Computed values

formula & symmetry & theory & elastic Debye temperature θ$_{D}$ [K] \\
\hline
LiAg5Sb2O8 & P-4 & DFT (r2SCAN) & 193.7 \\
calcium lead tin oxide Ca$_{2}$PbSnO$_{6}$ & P2$_{1}$/c & MACE-MPA-0 (machine-learned potential) & 443.8 \\
beryllium mercury zinc telluride Be$_{2}$HgZnTe$_{4}$ & Pmm2 & N12 & 229.0 \\
hafnium iridium bismuth antimonide Hf$_{2}$Ir$_{2}$BiSb & P-4m2 & DFT (LDA) & 268.0 \\
GaLi$_{2}$BSe$_{4}$ & I-4 & DFT-PBEsol & 273.7 \\
SrInGeH & P3m1 & HISS & 305.0 \\
ordered Cs$_{0.75}$K$_{0.25}$H & Cmmm & DFT (LDA) & 174.6 \\
intermetallic Y$_{2}$Cu$_{2}$Ga & Cmmm & DFT-PBEsol & 261.1 \\